{"formula": "Ag6RuF12", "sg": "R-3, #148", "case": "Mössbauer signal from 99Ru nuclei", "xc": "DFT-r2SCAN", "isomer shift at Ru nuclei with respect to a metallic Ru absorber [mm/s]": -0.23, "quadrupolar coupling constant at the Ru nucleus [mm/s]": 0.45, "principal EFG component Vzz at the Ru site [×10²¹ V/m²]": 5.83, "Ru-site field-gradient asymmetry parameter": 0.00}
{"formula": "Rb3Cd2Cl4F3", "sg": "Imm2, #44", "xc": "r2SCAN+rVV10", "⟨q_Bader⟩(Rb) [e]": 0.87, "⟨q_Bader⟩(Cd) [e]": 1.37, "⟨q_Bader⟩(Cl) [e]": -0.74, "⟨q_Bader⟩(F) [e]": -0.80}
{"formula": "Pd5AlSe", "sg": "P4/mmm", "xc": "DFT-r2SCAN", "elastic shear modulus [GPa]": 44.8, "modulus of elasticity in tension [GPa]": 122, "Poisson's ratio σ": 0.36, "volumetric mass density [g/cm3]": 9.61, "modulus of hydrostatic compression [GPa]": 149, "universal anisotropic index": 0.68}
{"formula": "ScIrPdAl", "sg": "F-43m", "xc": "DFT-r2SCAN", "Sc 3d PDOS per atom integrated over occupied states": 1.8, "centre of gravity of the occupied Sc 3d states with respect to the Fermi energy [eV]": -3.10, "Ir 5d PDOS per atom integrated over occupied states": 8.2, "centre of gravity of the occupied Ir 5d states with respect to the Fermi energy [eV]": -3.00, "Pd 4d PDOS per atom integrated over occupied states": 9.3, "centre of gravity of the occupied Pd 4d states with respect to the Fermi energy [eV]": -3.91}
{"formula": "AgPdSbO4", "sg": "Imma", "xc": "DFT-r2SCAN", "formation energy per atom [eV per atom]": -0.9}
{"formula": "MnTi2O5", "sg": "Cmcm, #63", "xc": "r2SCAN+U", "second-order elastic constant C44 [GPa]": 72.4, "second-order elastic constant C55 [GPa]": 66.2, "second-order elastic constant C66 [GPa]": 47.7}
{"formula": "CrPd3Au2", "sg": "Cmmm, #65", "xc": "DFT-r2SCAN", "Cr 3d PDOS per atom integrated over occupied states": 4.8, "centre of gravity of the occupied Cr 3d states with respect to the Fermi energy [eV]": -1.78, "Pd 4d PDOS per atom integrated over occupied states": 9.4, "centre of gravity of the occupied Pd 4d states with respect to the Fermi energy [eV]": -2.52, "Au 5d PDOS per atom integrated over occupied states": 9.7, "centre of gravity of the occupied Au 5d states with respect to the Fermi energy [eV]": -4.20}
{"formula": "Sr4GeP", "sg": "P4/mmm, #123", "xc": "DFT-r2SCAN", "formation energy per atom [eV per atom]": -0.8}